First-principles data

crystal; space group; functional; magnetization M [μB/atom]
Co9Pt2Pd; No. 123; DFT-LDA; 1.32